{"compound": "pristine Cu(111)", "system": "reaction [C2H5S]* + HfCl4 → Cl* + [C2H5S]HfCl3 at a full inhibitor layer of diethyl disulfide (bound by Et2S2 → 2 C2H5S*; 2.7 per nm²), 1.48 nm² supercell, gas pressure 10 Pa", "method": "transition-state theory on r2SCAN+rVV10", "remark": "not checked against measurements; from a constrained structure, not a true saddle; the products lie above the transition state; the separated products may be too high; the top may be a constrained point on the way into the layer; with estimated vibrations", "log10 of the site-normalised net rate (s⁻¹) at 150 °C, parallel reactions not considered": -2.4, "log10 of the site-normalised net rate (s⁻¹) at 250 °C, parallel reactions not considered": -0.8, "log10 of the site-normalised net rate (s⁻¹) at 350 °C, parallel reactions not considered": 0.2}
{"compound": "non-crystalline HfO2 with 6.7 surface OH groups per square nanometer", "system": "reaction OH* + OctSH → C8H17S* + H2O (OctSH = 1-octanethiol), 2.39 nm² supercell, gas pressure 10 Pa", "method": "transition-state theory on HSE06-D3(BJ)//r2SCAN+rVV10", "remark": "r2SCAN+rVV10 missed its lab check on sticking probabilities; a lower path may exist; one patch of a glass that a learned potential made", "log10 of the site-normalised net rate (s⁻¹) at 150 °C, parallel reactions not considered": 2.6, "log10 of the site-normalised net rate (s⁻¹) at 250 °C, parallel reactions not considered": 4.2, "log10 of the site-normalised net rate (s⁻¹) at 350 °C, parallel reactions not considered": 4.2, "log10 of the site-normalised net rate (s⁻¹) at 450 °C, parallel reactions not considered": 4.0}
{"compound": "non-crystalline SiO2 with 4.1 surface OH groups per square nanometer", "system": "reaction O-H* + Ru(EtCp)2 → O-Ru(EtCp)* + EtCpH (Ru(EtCp)2 = bis(ethylcyclopentadienyl)ruthenium) at a full inhibitor layer of bis(dimethylamino)dimethylsilane (bound by SiMe2(NMe2)2 + H* → SiC4H12N* + C2H7N; 2.1 per nm²), less one molecule per cell,, 1.45 nm² supercell, gas pressure 10 Pa", "method": "transition-state theory on optB88-vdW//r2SCAN+rVV10", "remark": "not checked against measurements; one patch of a glass that a learned potential made; the reference layer relaxed to a lower form; the slab has a lower form; with estimated vibrations", "log10 of the site-normalised net rate (s⁻¹) at 150 °C, parallel reactions not considered": -17.1, "log10 of the site-normalised net rate (s⁻¹) at 250 °C, parallel reactions not considered": -12.8, "log10 of the site-normalised net rate (s⁻¹) at 350 °C, parallel reactions not considered": -10.6}
{"compound": "TiN(100) (clean surface)", "system": "reaction Ru(tmm)(CO)3 → Ru(tmm)(CO)2* + CO* (Ru(tmm)(CO)3 = tricarbonyl(trimethylenemethane)ruthenium) at a full inhibitor layer of imidazole (bound by imidazole → C3H3N2* + ½ H2; 3.9 per nm²), less one molecule per cell,, 1.78 nm² supercell, gas pressure 10 Pa", "method": "transition-state theory on rev-vdW-DF2//r2SCAN+rVV10", "remark": "not checked against measurements; from a constrained structure, not a true saddle; the inhibitors move aside, over an unknown barrier; the product can fall back, so it assumes a further step that takes 1 s; the top may be a constrained point on the way into the layer; with estimated vibrations", "log10 of the site-normalised net rate (s⁻¹) at 150 °C, parallel reactions not considered": -4.4, "log10 of the site-normalised net rate (s⁻¹) at 250 °C, parallel reactions not considered": -6.1, "log10 of the site-normalised net rate (s⁻¹) at 350 °C, parallel reactions not considered": -7.3}
{"compound": "pristine Ru(0001)", "system": "reaction [C5H7O2]* + Ru(tmm)(CO)3 → [C5H7O2]Ru(tmm)(CO)2* + CO (Ru(tmm)(CO)3 = tricarbonyl(trimethylenemethane)ruthenium) at a full inhibitor layer of acetylacetone (enol) (bound by Hacac → C5H7O2* + ½ H2; 2.5 per nm²), less one molecule per cell,, 1.57 nm² supercell, gas pressure 10 Pa", "method": "transition-state theory on r2SCAN+rVV10", "remark": "not checked against measurements; a higher saddle may lie on the way; from a constrained structure, not a true saddle; other bonds change too; the top may be a constrained point on the way into the layer; with estimated vibrations", "log10 of the site-normalised net rate (s⁻¹) at 150 °C, parallel reactions not considered": 1.9, "log10 of the site-normalised net rate (s⁻¹) at 250 °C, parallel reactions not considered": 1.4, "log10 of the site-normalised net rate (s⁻¹) at 350 °C, parallel reactions not considered": 1.1}
{"compound": "bare W(110)", "system": "reaction [C4H9S]* + HfCl4 → Cl* + [C4H9S]HfCl3* at a full inhibitor layer of butanethiol (bound by BuSH → C4H9S* + ½ H2; 6.1 per nm²), less one molecule per cell,, 1.48 nm² cell, gas at 10 Pa", "method": "transition-state theory on r2SCAN+rVV10", "remark": "not checked against measurements; from a constrained structure, not a true saddle; the product can fall back, so it assumes a further step that takes 1 s; the reference layer relaxed to a lower form; the top may be a constrained point on the way into the layer; with estimated vibrations", "log10 of the site-normalised net rate (s⁻¹) at 150 °C, parallel reactions not considered": -4.4, "log10 of the site-normalised net rate (s⁻¹) at 250 °C, parallel reactions not considered": -3.8, "log10 of the site-normalised net rate (s⁻¹) at 350 °C, parallel reactions not considered": -4.5}
{"compound": "product state of O-H* + Ru(EtCp)(NC4H4) → O-Ru(EtCp)* + pyrrole on a-TiO2 at 4.1 OH nm⁻²", "system": "reaction Ru(EtCp)* + H2 → RuH(EtCp)* + H* (with that H on an atom that held the fragment), 1.46 nm² supercell, gas pressure 10 Pa", "method": "transition-state theory on rev-vdW-DF2//r2SCAN+rVV10", "remark": "not checked against measurements; one patch of a glass that a learned potential made; the path runs on past a lower product; the product can fall back, so it assumes a further step that takes 1 s; with estimated vibrations", "log10 of the site-normalised net rate (s⁻¹) at 150 °C, parallel reactions not considered": -20.7, "log10 of the site-normalised net rate (s⁻¹) at 250 °C, parallel reactions not considered": -18.7, "log10 of the site-normalised net rate (s⁻¹) at 350 °C, parallel reactions not considered": -17.3, "log10 of the site-normalised net rate (s⁻¹) at 450 °C, parallel reactions not considered": -16.3}